DFT results

Ba2IrAl [R3m] / DFT-PBEsol / density of states N(E) averaged over approximately E_F ± 0.2 eV: 0.978 states/eV per atom / mean Fermi velocity ⟨v_F⟩: 2.355 10⁵ m/s / G_VRH: 5.16 GPa / Hill-averaged Young's modulus: 14.25 GPa / elastic modulus C11: 47.81 GPa / elastic modulus C12: 35.49 GPa
alpha-MoB2 [P6/mmm], -3% biaxial strain in the (11-20) plane / optB88-vdW / density of states N(E) averaged over approximately E_F ± 0.2 eV: 0.480 states/eV per atom / mean Fermi velocity ⟨v_F⟩: 6.598 10⁵ m/s / energy difference ΔE with respect to the unstrained lattice: 32.50 meV/atom / average of the two in-plane principal stresses (tension taken as positive): -20.19 GPa
TaV2C2 [P6_3/mmc], in the TaTi2C2 lattice / DFT-PBEsol / density of states N(E) averaged over approximately E_F ± 0.2 eV: 0.871 states/eV per atom / spin polarisation in the vicinity of the Fermi level: -8.12 % / maximum atom-resolved spin moment: 0.293 Bohr magnetons
Ta2MoOs [Fm-3m], +4.5% biaxial strain parallel to (111), zero out-of-plane strain / DFT-PBEsol / density of states N(E) averaged over approximately E_F ± 0.2 eV: 0.273 states/eV per atom / mean Fermi velocity ⟨v_F⟩: 4.522 10⁵ m/s / energy difference ΔE with respect to the unstrained lattice: 114.1 meV/atom / average of the two in-plane principal stresses (tension taken as positive): 23.13 GPa
VW7 [P4/mmm] / HSE12 / density of states N(E) averaged over approximately E_F ± 0.2 eV: 0.254 states/eV per atom
Cu2ZnPbS2Se2 [P1] / DFT-r2SCAN / density of states N(E) averaged over approximately E_F ± 0.2 eV: 0.250 states/eV per atom
Sr2NiAuAl4 [Amm2], -2% biaxial strain in the (001) plane / DFT-PBEsol / density of states N(E) averaged over approximately E_F ± 0.2 eV: 0.478 states/eV per atom / average of the two in-plane principal stresses (tension taken as positive): -3.227 GPa
LaB6 [Pm-3m], in the CaB6 lattice / DFT (LDA) / density of states N(E) averaged over approximately E_F ± 0.2 eV: 0.123 states/eV per atom